Computed values

wurtzite GaN (P63mc), Cd on Ga's site next to a vacancy of N, charge +1, spin 1/2, about Cs symmetry, nucleus: Ga with 4 N at 1.93 to 1.99 Å, 6.23 Å from the atom with the most spin, mean of 2 alike by PBEsol on HSE06 geometries (remark: this charge is never the stable one; rough, as it's sensitive to the k-mesh; the isotropic part lacks core polarization) => isotropic hf interaction constant a of ⁶⁹Ga 29.4 MHz, ⁶⁹Ga anisotropic hyperfine parameter b (A∥ = a + 2b) 1.49 MHz